DFT results

According to r²SCAN, Ge3C (P21/m) has a mean C-site bond distance (CN = 4) of 2.062 Å.
According to PBEsol, SiC (Pm) has a mean C-site bond distance (CN = 4) of 1.790 Å.
According to PBEsol, SnCO4 (C2/m) has a mean C-site bond distance (CN = 4) of 1.386 Å.
According to r²SCAN, SnSi2CO8 (C2) has a mean C-site bond distance (CN = 4) of 1.387 Å.
At the PBEsol level, SnC3O8 (C2, No. 5) shows a mean C-site bond distance (CN = 4) of 1.404 Å.
At the PBE level, Ge11C (Cm, No. 8) shows a mean C-site bond distance (CN = 4) of 2.180 Å.
At the PBE level, Sn2CSiO8 (C2, No. 5) shows a mean C-site bond distance (CN = 4) of 1.406 Å.
At the r²SCAN level, Ge11C3 (Cm, No. 8) shows a mean C-site bond distance (CN = 4) of 2.079 Å.
At the PBEsol level, WC3O8 (C2) shows a mean C-site bond distance (CN = 4) of 1.401 Å.